a free-standing (001) film of 4 cation layers cut from polar orthorhombic (Pca21) HfO2, polar axis c, with 1 × (OH⁻ added on the positive face and H⁺ added on the negative face) per 26 Å² cell | HSE06 on r²SCAN+rVV10 geometries (remark: this method missed its lab check; sensitive to the arrangement of H; the k-mesh can miss a band edge) | ionisation energy from the bulk band edge (polarisation's positive face): 7.74 eV | ionization energy from the bulk VBM at the negative polar surface: 7.74 eV